Calculated properties

CCSD(T)//ωB97X-D3(BJ) run on the gas-phase dissociative electron attachment e⁻ + SnHI → SnI + H⁻ (remark: not checked against measurements) finished: thermochemical threshold energy at 0 K = 1.75 eV
harmonic free energies on RPBE//rev-vdW-DF2 run on atomic O adlayer on Co/Si-terminated CoSi₂(110), lateral cell area: 1.21 nm² (remark: not checked against measurements; rough, and ignores reactions; a lower bound, as no denser layer was counted) finished: equilibrium coverage (200 °C, under 10 Pa of O2) = 19.8 per nm², equilibrium coverage (300 °C, under 10 Pa of O2) = 19.8 per nm², equilibrium coverage (400 °C, under 10 Pa of O2) = 19.8 per nm²
ωB97M-V/SMD//B3LYP-D4 run on wet-etch step in which HF and H₃O⁺ in water jointly break the Si-N bond of the SiCN cluster model Si(NH₂)₃-N(CH₃)SiH₃, associative route in 1 M pre-associated etchant with 3 extra explicit solvent waters (remark: this method missed its lab check; the change with temperature is unreliable; probably overstates the barrier, as another protonated group would leave first; a lower path may exist; ωB97M-V's Si-N barriers are far below those from measured etch rates) finished: Gibbs energy barrier at 80 °C (largest rise from the reactants or any minimum reached first) = 41.4 kJ/mol, log10 of the Eyring rate per bond in s⁻¹ (80 °C, 1 mol/L of preassociated etchant) = 6.7
r²SCAN + Landauer transport run on substitutional Ni (Si site) at the (110) twin boundary of NiSi in the MnP structure, segregant areal density 2.94 nm^-2 (remark: this method missed its lab check on pure metals' clean boundaries; may not be converged) finished: specific resistance added to the clean boundary's = 0.39 fΩ m², specific resistance = 1.56 fΩ m², mean electron reflection probability = 48.5 %, Landauer conductance per area = 0.3113 ×10¹⁵ S/m²
ωB97X-D3(BJ) run on the reactant complex of the gas-phase reaction Al(CH3CH(CH3)O)(CH3)2 + cyclo[NHSiH2NHSiH2] → Al(NHSiH2NHSiH2CH3)(CH3CH(CH3)O)(CH3), singlet; second reactant: a molecular model of a silazane ring of two Si; surface modeled: silicon nitride (remark: a structure keeps a stray imaginary mode) finished: entropy at 298 K and 1 bar relative to the separated reactants = -197.8 J/(mol K)
DD-r²SCAN run on AlN, Hg-for-Al substitution (Hg_{Al}), energetically preferred configuration in each charge state (remark: not checked against measurements) finished: relaxation volume (charge +1, Fermi level at the valence band top) = 11.4 Å³, relaxation volume (charge +1, Fermi level at the conduction band bottom) = 18.4 Å³, slope of the formation energy with tensile biaxial strain in the (001) plane (charge +1, Fermi level at the valence band top) = -146 meV/%, slope of the formation energy with tensile strain under uniaxial stress along [100] (charge +1, Fermi level at the valence band top, minimum over orientations) = -103 meV/%, slope of the formation energy with tensile strain under uniaxial stress along [100] (charge +1, Fermi level at the valence band top, maximum over orientations) = -26 meV/%
r²SCAN run on non-crystalline In–Ga–Zn oxide with [In]:[Ga]:[Zn] = 1:1:4, O atom (neighbours In at 2.15 Å (which has 6 O), In at 2.19 Å (6 O), In at 2.36 Å (6 O), Zn at 2.39 Å (5 O)), sample 4, generated by quenching, no defect introduced (remark: not checked against measurements; a learned potential made the glass) finished: initial-state O 1s binding-energy shift (relative to its element's mean in the defect-free film) = 0.20 eV
GGA-PBEsol run on single Cu adatom on the Ir(110) surface finished: energy change on exchange with a surface atom = 0.713 eV
r²SCAN run on Ir on Ta's site in amorphous TaB2, mean over sites (remark: not checked against measurements; a learned potential made the glass; some hops differ from the host atom's; sites were chosen for an easy hop of the host's atom) finished: binding energy to a neighbouring Ta vacancy (positive if they attract) = 0.06 eV, activation energy of the vacancy hop relative to Ta's own (barrier difference less binding) = -1.12 eV
RPBE ΔSCF on r²SCAN+rVV10 geometries run on uncovered (0001) face of ruthenium, surface Ru atom (bonded to 9 Ru, and to 2 C of the adsorbate; 0.2 Å above the adsorbate-free surface's top heavy atom) beside the adsorbed product of the step Ru(dmbd)(CO)3 → Ru(dmbd)(CO)2* + CO* (dmbd = 2,3-dimethylbutadiene), adsorbate coverage of 0.99 per nm² (remark: its lab check passed, but had no case like this; the product may have lower forms) finished: core-level Ru 3d5/2 binding energy (from the Fermi level, calibrated to one measured line) = 279.76 eV, core-level Ru 3d5/2 binding-energy shift (relative to the substrate's own line) = -0.24 eV
ωB97M-V//ωB97X-D3(BJ) run on gas-phase dissociation 2-C5F8 → CF3CFCCCF3 + F, parent molecule: octafluoro-2-pentyne (remark: not checked against measurements) finished: bond dissociation energy at 0 K = 4.42 eV
r²SCAN+rVV10 run on monoclinic (P21/c) HfO2 with La on 6.25% of the cation sites and compensating vacancies on 1.56% of the O sites, clamped to the polar phase's (001) plane at +2% biaxial strain, in its own lowest orientation, one quasi-random Hf30La2O63 cell finished: mean Bader charge of La = 2.14 e, mean Bader charge of Hf = 2.72 e, mean Bader charge of O = -1.36 e